Q: What does r2SCAN on HSE06 geometries give for the Y–Sc complex (Y_{Hf}–Sc_{Hf}) in HZO (Pc) (polar orthorhombic phase, Hf and Zr in alternate (001) planes, charge -1, spin 1/2, about C1 symmetry, nucleus: Sc with 7 O at 2.05 to 2.32 Å, part of the defect, 2.05 Å from the atom with the most spin) (remark: this charge is never the stable one)?
A: The net spin within the atom's Voronoi cell is -0.016 electrons.

Task: estimate the DD-PBE0 on HSE06 geometries result for Cu on a lattice site (Cu_{Ge}) in diamond-cubic germanium (at the measured lattice, charge 0, spin 1/2, about Cs symmetry, nucleus: Ge with 4 Ge at 2.45 to 2.46 Å, 6.17 Å from the atom with the most spin, mean of 2 alike) (remark: probably depends on the cell's size; sensitive to the k-mesh).
Answer: net spin within the atom's Voronoi cell 0.027 electrons

Task: estimate the r2SCAN on HSE06 geometries result for the Be–B complex (Be_{Si}–B_{Si}) in 4H-silicon carbide (P63mc) (4H polytype, charge 0, spin 1/2, on the hexagonal site of Si and the hexagonal site of Si, about C1 symmetry, nucleus: C with 1 Be at 1.82 Å and 3 Si at 1.86 to 1.87 Å, with the most spin) (remark: the cell is far too small for this state).
Answer: net spin within the atom's Voronoi cell 0.073 electrons

Task: estimate the DD-PBE0 on HSE06 geometries result for the C–Bi complex (C_{Si}–Bi_{Si}) in diamond cubic silicon (Fd-3m) (charge 0, spin 1/2, about C3v symmetry, nucleus: Si with 4 Si at 2.35 to 2.36 Å, 9.35 Å from the atom with the most spin, mean of 3 alike).
Answer: net spin within the atom's Voronoi cell 0.004 electrons